With SevenNet-0 (machine-learned potential), we obtain for intermetallic TiNiAl4 [I2_12_12_1, no. 24] an energy of formation of -0.40 eV per atom.
Calculations on HfSeTe3 [Ama2, no. 40] with SevenNet-l3i5 (machine-learned potential) yield a volume of 31.2 Å³ per atom.
With PET-MAD-S 1.6 (machine-learned potential), we obtain for Ba7N2Sb3 [I4/mmm, no. 139] a bulk modulus of 37 GPa.
With HSE12, we obtain for CSe2 [R-3c, no. 167] a theoretical band gap of 3.59 eV.
With HSE03, we obtain for Hf3V2In3 [Immm] a theoretical band gap of 0.00 eV.
Calculations on H3Sb [Ama2, no. 40] with HSE06+D3(BJ) yield a theoretical band gap of 2.98 eV.
With DFT-HSE06, we obtain for intermetallic NbTa4Mo [C2/m, no. 12] a theoretical band gap of 0.00 eV.
With DFT-HSE06, we obtain for the calcium scandium silver sulfide Ca2ScAgS4 [P2/m, no. 10] a shortest distance from Ca to its first shell of neighbours of 2.740 Å and a longest distance from Ca to its first shell of neighbours of 2.917 Å.